{"formula": "TlCdFBr2", "sg": "P21/m, No. 11", "case": "(001)-plane biaxial strain: -1%", "xc": "r2SCAN+rVV10", "remark": "without LO-TO splitting", "highest Γ-point phonon frequency [cm^-1]": 334}
{"formula": "BeZn4SeTe4", "sg": "Imm2", "xc": "PBEsol", "remark": "without LO-TO splitting", "highest Γ-point phonon frequency [cm^-1]": 449}
{"formula": "AlAsSiSe", "sg": "P3m1, No. 156", "case": "-1% [11-20] uniaxial strain", "xc": "r2SCAN+D3(BJ)", "remark": "without LO-TO splitting", "highest Γ-point phonon frequency [cm^-1]": 504}
{"formula": "PdAuSn", "sg": "I4mm, No. 107", "xc": "HSE06", "remark": "without LO-TO splitting", "highest Γ-point phonon frequency [cm^-1]": 147}